Simulation summary

CoPt3 in P4/nmm, #129
functional: optB88-vdW
remark: doubtful: it includes the strain energy of another functional's geometry
formation energy from the elements: 0.0 eV atom⁻¹

PuAl2 in P6/mmm, #191
functional: SevenNet-l3i5 (machine-learned potential)
remark: not the ground state
c44: 91.15 GPa
Hill-averaged Poisson ratio: 0.296
longitudinal wave speed cL in a polycrystal: 6.503 km s⁻¹
S-wave velocity of the polycrystalline material: 3.499 km s⁻¹
Debye temperature ΘD from the average sound velocity: 422.8 K

CsCuAs in C2/m, #12, -1% biaxial strain parallel to (100)
functional: r2SCAN+D3(BJ)
mean density of states in a window of roughly ±0.2 eV centred on EF: 0.609 states/eV per atom

RaFe2Bi2 in I4/mmm, on the lattice of RaMn2Bi2
functional: PBEsol
mean density of states in a window of roughly ±0.2 eV centred on EF: 1.353 states/eV per atom
spin polarization around the Fermi energy: -62.36 %
maximum spin magnetic moment on a single atom: 2.730 Bohr magnetons
mL (most magnetic element): 0.195 Bohr magnetons